Simulation summary

At the HSE06 hybrid DFT level, an O vacancy with added 2 F near the interface of SiO2 on Si0.75Ge0.25(001) strained to Si (1.8 Å into the amorphous SiO2 from interface 1) (remark: one site in one model; its depth differs with its charge; not checked against measurements) shows a binding energy (positive if bound) relative to 2 free F atoms (charge 0 before and after) of 10.38 eV, a binding energy (positive if bound) relative to 2 free F atoms (Fermi level at the VBM of Si0.75Ge0.25) of 10.38 eV, a binding energy (positive if bound) relative to 2 free F atoms (Fermi level at mid-gap of Si0.75Ge0.25) of 10.38 eV and a binding energy (positive if bound) relative to 2 free F atoms (Fermi level at the CBM of Si0.75Ge0.25) of 10.38 eV.
According to HISS, a (V_N + 2F) defect near the interface of Si3N4 on the polar surfaces of Al0.25Ga0.75N (1.2 Å into the amorphous Si3N4 from interface 1, the metal face, (0001), of Al0.25Ga0.75N against Si3N4) (remark: one site in one model; not checked against measurements) has a binding energy (positive if bound) relative to 2 free F atoms (charge +1 before and after) of 10.46 eV, a binding energy (positive if bound) relative to 2 free F atoms (Fermi level at the VBM of Al0.25Ga0.75N) of 7.57 eV, a binding energy (positive if bound) relative to 2 free F atoms (Fermi level at mid-gap of Al0.25Ga0.75N) of 10.46 eV and a binding energy (positive if bound) relative to 2 free F atoms (Fermi level at the CBM of Al0.25Ga0.75N) of 8.28 eV.
According to HSE06 hybrid DFT, the V_O + 2F defect close to the HfO2/GaN(0001) interface (0.8 Å into the amorphous HfO2 from interface 1, the Ga face, (0001), of GaN against HfO2) (remark: one site in one model; includes a wider rearrangement of the stack; not checked against measurements) has a binding energy (positive if bound) relative to 2 free F atoms (charge 0 before and after) of 10.52 eV and a binding energy (positive if bound) relative to 2 free F atoms (Fermi level at the CBM of GaN) of 10.52 eV.
At the HSE06+D3(BJ) level, an S vacancy with added 2 F near the interface of amorphous HfO2 on monolayer MoS2 (1.5 Å into the monolayer MoS2 from interface 1) (remark: one site in one model; not checked against measurements) shows a binding energy (positive if bound) relative to 2 free F atoms (charge 0 before and after) of 8.47 eV, a binding energy (positive if bound) relative to 2 free F atoms (charge -2 before and after) of 8.34 eV, a binding energy (positive if bound) relative to 2 free F atoms (Fermi level at mid-gap of monolayer MoS2) of 8.47 eV and a binding energy (positive if bound) relative to 2 free F atoms (Fermi level at the CBM of monolayer MoS2) of 8.35 eV.